Formula; Space group; Functional; Weighted surface energy of the Wulff shape [J m-2]; ECS flatness; Elongation of the crystal's equilibrium form; Particle sphericity from the Wulff construction; Energy of formation of a 5 nm nanocrystal [eV/atom]
SrZn4Se5; P213; r2SCAN+rVV10; 0.56; 1; 1; 0.97; -0.961